Computed values

Mg5AuZn2 (space group I4/mcm, no. 140) / DFT-r2SCAN (remark: metallic, and in good metals electrons carry most of the heat) / Pugh's ductility index (B/G) 1.89 / longitudinal wave velocity 4.46 km/s / shear wave velocity 2.48 km/s / average sound velocity 2.77 km/s / θ_Debye 308 K / κ_min 0.74 W/m·K
SrMg(SO4)2 (space group R-3, no. 148) / r2SCAN shifted to the HSE06 gap / refractive index for 589 nm light polarised normal to the c axis 1.66 / index of refraction for c-polarized light (589 nm) 1.64
CsPdGaF6 (space group P312, no. 149) / DFT-r2SCAN / 4p-projected electron count per Ga site in the occupied bands 0.5 / occupied Ga 4p band centre relative to the VBM -4.66 eV / 2p-projected electron count per F site in the occupied bands 5.6 / occupied F 2p band centre relative to the VBM -3.35 eV
Ni2InTe (space group Pbcm, no. 57) / DFT-r2SCAN / mean atomic volume 17 Å³ per atom
LaCuAgSn2 (space group I-4m2, no. 119) / DFT-r2SCAN / ⟨ε2^inter⟩ (800–2500 nm) 27
ferric arsenate (FeAsO4) (space group P3_121, no. 152) / r2SCAN+U / density-of-states mass of conduction electrons 22 m_e / NC (300 K) 2.6e+21 cm^-3 / CB1–CB2 separation within the CBM spin channel 0.00 eV / effective mass (holes) 6.4 m_e / density of states effective mass of holes 7.5 m_e / 300 K effective density of valence-band states NV 5.2e+20 cm^-3
manganese monogermanide (MnGe) (space group P6/mmm, no. 191) / DFT-r2SCAN / real relative permittivity (n² − k²) at 633 nm 5.7 / imaginary permittivity ε″ at 633 nm 22
Pu(NO2)3 (space group R3m) / DFT-r2SCAN / N–O nearest-neighbor distance 1.24 angstrom / Pu–O nearest-neighbor distance 2.47 angstrom
WMoPt3 (space group C2/m) / DFT-r2SCAN / real relative permittivity (n² − k²) at 633 nm -3.9 / imaginary permittivity ε″ at 633 nm 36
Fr2LiMn3F12 (space group R-3) / r2SCAN+U shifted to the HSE06 gap / refractive index for 589 nm light polarised normal to the c axis 1.59 / index of refraction for c-polarized light (589 nm) 1.62
Sr3Al2WO9 (space group P-3m1, no. 164) / DFT-r2SCAN / heat of formation -3.1 eV atom⁻¹
Ca2Ir2InAl3 (space group Cm, no. 8) / DFT-r2SCAN (remark: metallic, and in good metals electrons carry most of the heat) / Pugh's ductility index (B/G) 1.66 / longitudinal wave velocity 4.15 km/s / shear wave velocity 2.40 km/s / average sound velocity 2.66 km/s / θ_Debye 290 K / κ_min 0.66 W/m·K
La2Pt4AsP3 (space group P-4m2, no. 115) / DFT-r2SCAN / Fermi-level DOS including spin-orbit effects 0.27 per eV per atom
Mg5Pt6Ag (space group Immm, no. 71) / DFT-r2SCAN / imaginary part of the interband dielectric function at 0.5 eV 38 / imaginary part of the interband dielectric function at 0.75 eV 20 / imaginary part of the interband dielectric function at 1 eV 14 / imaginary part of the interband dielectric function at 1.25 eV 13 / imaginary part of the interband dielectric function at 1.5 eV 16 / imaginary part of the interband dielectric function at 2 eV 17
C13H19N3O5 (space group P2_1, no. 4) / r2SCAN+rVV10 / mean atomic volume 8 Å³ per atom
Nb2Ru5Si (space group Pbam, no. 55) / DFT-r2SCAN / bare Drude plasma energy 3.50 eV / lowest principal unscreened plasma frequency 2.84 eV / lowest bulk plasmon energy 17.62 eV / solar absorptance of an opaque sample 41 % / T_vis of a 10 nm film 12 % / width of the photon-energy range with hyperbolic dispersion 0.00 eV